Calculated properties

compound & space group & system & measured & functional & remark & formation enthalpy [eV/atom] \\
\hline
AlIn2GaTe4 & I222 & - & - & PBEsol & - & -0.15 \\
wurtzite gallium(III) phosphide & - & - & GaP (sphalerite, F-43m): formation enthalpy -24.4 kcal/mol (298 K, dissociation pressure) & r2SCAN & doubtful: it includes the strain energy of another functional's geometry & -0.51 \\
BeAlB & F-43m & - & - & r2SCAN & doubtful: it includes the strain energy of another functional's geometry & -0.08 \\
CaAgAs & P63/mmc, #194 & - & - & TPSS & doubtful: it includes the strain energy of another functional's geometry & -0.74 \\
scandium aluminate & R32, #155 & - & - & PBE & - & -3.20 \\
CuGaSeTe & Cc, #9 & - & - & PBE & - & -0.38 \\
HfZrTi2Si4Ge4 & P2, #3 & - & - & r2SCAN & - & -0.44 \\
Sc2Sb2S3Te3 & Cm, #8 & 2D form, 1-layer & - & rev-vdW-DF2 & doubtful: it includes the strain energy of another functional's geometry & -0.78 \\